First-principles data

Formula	Space group	System	Theory	Remark	Result
sapphire (alumina)	-	Zr dopant on an Al site paired with a Zn dopant on an Al site, lowest formation energy configuration for each q	DFT-HSE06	the supercell may bias an open shell's anisotropy; not checked against measurements	lowest principal value of the elastic dipole (positive if it expands the crystal) (charge +1, Fermi level at the valence band top) 23.6 eV; middle principal value of the elastic dipole (positive if it expands the crystal) (charge +1, Fermi level at the valence band top) 25.9 eV; highest principal value of the elastic dipole (positive if it expands the crystal) (charge +1, Fermi level at the valence band top) 28.2 eV
wurtzite aluminum nitride	-	Ti dopant on an Al site, uncharged, spin moment 1 μ<sub>B</sub> per defect, 1e20 defects per cm³	HSE06 (partly with r²SCAN force constants) + T-matrix and Boltzmann transport	the same calculation in r2SCAN missed its lab check; leaves out scattering by the defect's spin or reorientation	mean phonon-defect scattering rate from the force-constant change alone (2 THz) 0.74 ns⁻¹; mean phonon-defect scattering rate from the force-constant change alone (3 THz) 4.9 ns⁻¹; mean phonon-defect scattering rate from the force-constant change alone (4 THz) 29 ns⁻¹; mean phonon-defect scattering rate from the force-constant change alone (6 THz) 130 ns⁻¹; mean phonon-defect scattering rate from the force-constant change alone (12 THz) 36 ns⁻¹
amorphous Ga-Zn-O with Ga:Zn = 1:5	-	Ga atom (with a share of the trapped electrons; neighbours O at 1.89, 1.90 and 1.91 Å; nearest metal Zn at 2.59 Å; 1.6 Å from the defect) at an O vacancy with one H 2.5 Å away (charge -1; as H on metal; the missing O was bonded to 1 Ga and 3 Zn; the metals nearest to the vacant site are Ga at 1.6 Å, Zn at 1.6 Å, Zn at 1.7 Å, Zn at 2.5 Å and Ga at 3.2 Å)	LAK on r²SCAN geometries	such values missed their lab check; a learned potential made the glass; metals trap two of the electrons, and in HSE06 such forms are almost never as stable as charge +1	quadrupole coupling C_Q of ⁷¹Ga -20.5 MHz; field-gradient asymmetry η 0.52
CH3CH2O adsorbed on Rh(111) precovered with 3.0 PF3 per nm²	-	1.01 nm² cell	r²SCAN+rVV10//rev-vdW-DF2	the same calculation in rev-vdW-DF2 missed its lab check on clean surfaces; the slab's lower magnetic state isn't used	formation energy (against CH4(g), H2O(g) and H2(g)) 1.12 eV; change in adsorption energy from the clean surface (positive if weaker) -0.07 eV
gaseous La(C9H19N2)(C5Me5)2 (C9H19N2 has SMILES CCC(=NC(C)C)[N-]C(C)C)	-	from the crystal with space group P21/c, 4 formula units per primitive cell, hypothetical packing copied from the Y analogue	rev-vdW-DF2	-	dipole moment 1.85 D; mean La-N bond length 2.506 Å; mean La-C bond length 2.847 Å
zircon-type ZrSiO<sub>4</sub>	-	missing Zr atom paired with a F dopant on an O site, charge 0, spin 1/2, about C1 symmetry, nucleus: O with 1 Si at 1.61 Å and 2 Zr at 2.15 to 2.28 Å, 2.72 Å from the atom with the most spin	PBEsol on HSE06 geometries	this charge is never the stable one; the sign means little, as η is near 1	quadrupole coupling eQVzz/h of ¹⁷O -2.07 MHz
gas-phase dissociative ionization e⁻ + CoCp(CO)(SMe2) → CoCp(CO)⁺ + Me2S + 2 e⁻	-	-	ωB97M-V//ωB97X-D3(BJ)	not checked against measurements; the double hybrid and the other functionals disagree; a ground state's spin is unsure	thermochemical threshold energy at 0 K 7.78 eV
bond scission in Ir(CH<sub>2</sub>CHCH<sub>2</sub>)(CO)<sub>3</sub>* to give Ir(CH<sub>2</sub>CHCH<sub>2</sub>)(CO)<sub>2</sub>* and CO* on Ir(111) with a pre-existing CH<sub>2</sub>CHCH<sub>2</sub> adlayer of density 3.1 nm⁻²	-	surface cell area 1.61 nm²	optB88-vdW//rev-vdW-DF2	the same calculation in rev-vdW-DF2 missed its lab check on clean surfaces' barriers; a bond is so stretched that an adsorbate may be little more than its pieces; a ligand is bound by another atom than usual	activation barrier from the adsorbed reactant 0.15 eV
Al<sub>3</sub>Pt<sub>2</sub>	P-3m1	freestanding 2.08-nm-thick (0001)-oriented thin film, slab of 20 atomic planes cleaved to leave Al 0.97 Å above the underlying Pt plane on each face, conduction along [1-100] at 300 K	DFT-r2SCAN	not checked against measurements	ballistic conductance per width 12.4 G₀/nm; ballistic conductance per cross-sectional area 0.464 ×10¹⁵ S/m²; ratio to the bulk's ballistic conductance per area 0.961; ratio to the bulk's conductivity (at the same constant relaxation time) 0.933
adsorbate-free Ta(110) surface	-	ordered monolayer of the alkyne C8H6 (R-C≡CH → RCC* + ½ H2, R = phenyl), 2-molecule cell, 3.72 molecules/nm²	r²SCAN+rVV10 on rev-vdW-DF2 geometries	this kind of calculation missed its lab check; such changes were mostly too negative	change in work function on coating -0.94 eV
gaseous MnO	-	name: manganese monoxide	binary-encounter-Bethe (BEB) theory on G0W0 levels//ωB97X-D3(BJ)	not checked against measurements	electron-impact ionization rate coefficient (Maxwellian electrons, kT = 2 eV) 3.1e-16 m³/s; electron-impact ionization rate coefficient (Maxwellian electrons, kT = 3 eV) 2e-15 m³/s; electron-impact ionization rate coefficient (Maxwellian electrons, kT = 5 eV) 1.1e-14 m³/s; electron-impact ionization rate coefficient (Maxwellian electrons, kT = 10 eV) 4.7e-14 m³/s
one Ir adatom at the A step of Ti(0001), the step with a square microfacet	-	-	DFT-PBEsol	the same calculation in r2SCAN+rVV10 missed its lab check on barriers; the adatom is metastable, as it's lower once it enters or rearranges the surface	Ehrlich-Schwoebel barrier by a hop (descent saddle less terrace saddle) 0.232 eV; Ehrlich-Schwoebel barrier by exchange (descent saddle less terrace saddle) -0.009 eV
Ta<sub>3</sub>N<sub>5</sub> (tantalum(V) nitride)	Cmcm	Er dopant on a Ta site, substitutional on Wyckoff letter c (multiplicity 4), nitrogen coordination number 6, mean neighbour distance 2.08 Å	DD-RSH-CAM	this charge state isn't settled	distance from the Er atom to its nearest neighbour, N (charge +4) 2.22 Å; displacement of the Er atom from the lattice site (charge +4) 2.36 Å; distance from the Er atom to its nearest neighbour, N (charge +3) 2.19 Å; displacement of the Er atom from the lattice site (charge +3) 0.18 Å; distance from the Er atom to its nearest neighbour, N (charge +2) 2.28 Å; displacement of the Er atom from the lattice site (charge +2) 0.26 Å
gaseous SnMe3Br	-	name: bromotrimethyltin	binary-encounter-Bethe (BEB) theory on Hartree-Fock orbitals with an ωB97M-V threshold	this method missed its lab check	peak total electron-impact ionization cross section 16.9 Å²
diffusion of the Ge interstitial or interstitialcy along the Σ13 (510)[001] symmetric tilt grain boundary in diamond-cubic Si	-	defect charge state 0	DD-PBE0	not checked against measurements	migration barrier (along [001]) 0.81 eV; migration barrier (along [1-50]) 1.04 eV; migration barrier in the easiest direction minus the bulk's 0.26 eV; migration barrier in the easiest direction minus the bulk's, plus the segregation energy -1.44 eV
V_O defect in the interface region of a-HfO<sub>2</sub> on a-SiO<sub>2</sub>	-	0.8 angstroms inside the SiO<sub>2</sub> (amorphous) from interface 1	TASK	one site in one model; one charge is only metastable; a lower state of another sort isn't counted; the same calculation in HSE06 missed its lab check	transition level above valence band of amorphous HfO2 (0/-2) 5.57 eV
α-cristobalite SiO2(101) with 4.9 single silanols per nm²	-	band of the O-H stretch of weakly hydrogen-bonded OH bonded to Si (one mode per cell) at the reacting site after the step O-HfCl3* + glycol → O-HfCl2(OCH2CH2OH)* + HCl (earlier: HfCl4 binds at O-H and loses Cl as HCl), 1.6 nm² cell	rev-vdW-DF2	not checked against measurements; the product may have lower forms	infrared intensity (per cell, field normal to the surface) 11 km/mol
monoclinic zirconia	-	Ti dopant on a Zr site paired with a N dopant on an O site, charge +2, spin 1/2, on the O site with 3 Zr at a mean 2.09 Å, about C1 symmetry, nucleus: Zr with 6 O at 2.05 to 2.27 Å and 1 N at 2.37 Å, 2.37 Å from the atom with the most spin	DD-PBE0 on HSE06 geometries	not checked against measurements	quadrupole coupling eQVzz/h of ⁹¹Zr 30.5 MHz
bare Cu(111) slab	-	surface Cu atom (bonded to 9 Cu, and to Mo of the adsorbate; 0.1 Å below the adsorbate-free surface's top heavy atom; Cu-Cu 2.45 to 2.58 Å, Cu-adsorbate Mo 3.07 Å) beside the adsorbed product of the step MoO2Cl2 → MoOCl2* + O*, surface concentration Γ = 1.14 nm⁻²	r²SCAN on r²SCAN+rVV10 geometries	not fully relaxed in its magnetic state; the product may have lower forms	Bader charge of Cu (ground state) -0.04 e; Bader charge of Cu (with the core hole, counting its charge) 0.44 e
amorphous In-Zn-O with In:Zn = 1:2	-	Zn atom (bonded to 4 O; 2.96 Å from the defect) at an O vacancy (charge 0; the missing O was bonded to 1 In and 3 Zn; nearest metals Zn at 1.7 Å, In at 2.4 Å, Zn at 2.4 Å, Zn at 2.7 Å and Zn at 3.0 Å)	DFT-r2SCAN	such values missed their lab check; a learned potential made the glass	quadrupole coupling C_Q of ⁶⁷Zn 22.5 MHz; field-gradient asymmetry η 0.20
an extra Ag atom in amorphous SiOₓ with x = 1.5	-	charge +1, mean over cells	DFT-r2SCAN	not checked against measurements; the glass is a bond-switching model	barrier to migrate 10 Å from its lowest site 0.43 eV
the second transition state in the aqueous cleavage of the Ge-Si bond of Ge(SiH3)(OH)F-SiH3 (a cluster model of SiGe) by HF2⁻	-	3 further explicit waters, etchant at 1 mol/L, associative path; at this point: Ge-Si breaks	B3LYP-D4/C-PCM	-	Ge-Si distance (bond to the leaving group) 3.502 Å; magnitude of the imaginary frequency 86 cm-1
AlSb (aluminum antimonide)	F-43m	Ba dopant on an Al site	G₀W₀@r²SCAN + r²SCAN+rVV10 relaxation energies	spin-orbit coupling matters here, and is left out; not converged with the cell's size; not checked against measurements	transition level above valence band (0/-1) 0.83 eV
gas-phase reaction GaF3(py) → GaF3 + pyridine	-	py: pyridine	a collision-limit estimate on ωB97M(2)//PBE0-D3(BJ)	not checked against measurements	log10 of an upper bound on the high-pressure rate constant in s⁻¹ (200 °C) -0.5; log10 of an upper bound on the high-pressure rate constant in s⁻¹ (300 °C) 2.7